Calculated properties

With r2SCANh, we obtain for YAl$_3$S$_6$ (space group R3, rhombohedral) a magnetic moment per atom of 0.0 μB per atom.
Calculations on Ta$_3$Mo$_3$S$_2$ (space group P4mm, tetragonal) (without spin polarization) with r2SCAN+rVV10 yield a formation enthalpy of -0.5 eV/atom.
With the study of a defect in HSE06 (on r2SCAN's structures), we obtain for F on O's site in HoWO4Cl (space group C2/m) (remark: 4f levels left out) a dopant donor ionisation energy from the conduction-band edge calculated with HSE06 of 1.35 eV, an acceptor transition level of the defect above the valence band maximum (HSE06) of 3.95 eV and a deepest defect level from the nearest band edge (HSE06) of 1.35 eV.
Calculations on Tl2BaO2 (space group R-3m) with r2SCAN+rVV10 yield a magnetic moment per atom of 0.0 μB per atom.
Calculations on Y3Mn2Co4 (space group I41/amd) with DFT (r2SCAN) yield a magnetic moment per atom of 1.1 μB per atom.
With DFT (r2SCAN), we obtain for the (211) surface plane of Nb$_2$B (space group I4/mcm, tetragonal) a specific surface energy of 2.9 J/m^2.
Calculations on the (10-17) surface plane of Ti$_7$Nb$_2$N$_9$ (space group R-3m, rhombohedral) with DFT (r2SCAN) yield a specific surface energy of 2.3 J/m^2.
With r2SCAN+rVV10, we obtain for Ba12Ga3AlTe2O24 (space group Cmmm) a formation enthalpy of -2.7 eV/atom.
Calculations on the (0001) surface plane of Sn$_2$NbVB$_4$O$_6$N$_4$ (space group P312, trigonal) with DFT (r2SCAN) yield a specific surface energy of 0.0 J/m^2.
With DFT (r2SCAN), we obtain for Nd$_2$MgNiO$_6$ (space group P2$_1$/c, monoclinic) a formation enthalpy of -2.8 eV/atom.
With r2SCAN+U, we obtain for MgNiO2 (space group Pm) a crystallographic density D$_x$ of 4.05 g cm⁻³ and a decomposition energy ΔE$_d$ (compound minus competing phases) of 263 meV atom⁻¹.
With DFT (r2SCAN), we obtain for AlP (space group P63cm) a r2SCAN electronic dielectric constant of 5.23. In the lab, AlP (F-43m) shows an electronic permittivity of 7.54.
Calculations on the (110) surface of FeN (space group F-43m) with DFT (r2SCAN) yield a specific surface energy of 1.7 J/m^2.
Calculations on the (100) surface of Cs4Zn3As2S2 (space group Cccm) with HSE06, as a correction to r2SCAN+rVV10 yield a HSE06-calculated ionization energy (IE) of 1.90 eV and a HSE06 electron affinity of the most stable surface of -0.46 eV.
Calculations on AlTcSi$_{23}$O$_{47}$ (space group P1, triclinic) with DFT (r2SCAN) (remark: the magnetic order is undecided) yield a maximum local moment m$_{max}$ of 2.69 Bohr magnetons, a μ$_{0M}$ of 0.05 T and a lowest energy among non-FM spin configurations, referenced to FM of 0.0 meV per magnetic atom.
Calculations on the (0001) surface plane of Pb$_6$Zr$_{15}$N$_{10}$ (space group P-3m1, trigonal) with DFT (r2SCAN) yield a specific surface energy of 0.1 J/m^2.